PET-OMat-S+D3(BJ) (machine-learned potential) gives monoclinic Mg4ZnCd3Te8 in C2, #5 a Hill-averaged shear modulus GH of 12.43 GPa, a Young's modulus (Voigt–Reuss–Hill average) of 33.74 GPa, a Γ-point frequency of the computational cell's topmost phonon branch of 268.6 cm⁻¹, a ΔH_mix relative to MgZnTe2 (I-42d) and MgCdTe2 (I-42d) of 2.528 meV/atom, a Poisson's ratio (Hill) of 0.357 and a longitudinal wave velocity of the polycrystalline aggregate of 3.421 km s⁻¹. DFT (PBEsol) gives Ga substituting for In (site 1 of 2) in InBP2 in P3m1 (1 in 8) a density of states within about 0.4 eV of the Fermi energy of 0.155 states/eV per atom. r2SCAN meta-GGA predicts that the (001) surface of WPt2 in Cmcm (9.0 Å film) has a surface energy per unit area of 2.14 J/m². r2SCAN meta-GGA predicts that Ti_W in epsilon-W2C (1 in every 18 substituted) has a cell parameter a of 5.219 Å, a unit cell dimension c of 4.754 Å, a doped-site bond distance d_avg, averaged over the 3 nearest neighbours of 2.111 Å and a relative variation of the volume per atom of -0.078 %. r2SCAN meta-GGA predicts that the (311) surface of Cr in Im-3m (8.9 Å film) has an average distance from each atom to its closest neighbor of 2.304 Å, a distance between the top and bottom atomic planes of the slab of 8.099 Å and a shortest interatomic distance d_min of 2.148 Å. DFT (PBEsol) predicts that a (010)-oriented orthorhombic RuNiCu surface in Imm2, #44 (9.0 Å thin film) has a density of states within about 0.2 eV of the Fermi energy of 1.368 states/eV per atom, a degree of spin polarisation around EF of -16.32 % and a highest spin moment of any atom of 0.587 Bohr magnetons. PBEsol+D3(BJ) predicts that hexagonal LiBeAs in P63mc, #186 has an electron band mass of 0.34 m₀. HSE06 hybrid DFT predicts that Fe_Pt in monoclinic Ti3Rh2Pt2 in C2/m, #12 (1 in every 8 substituted) has a ΔE_sub of 3.15 eV.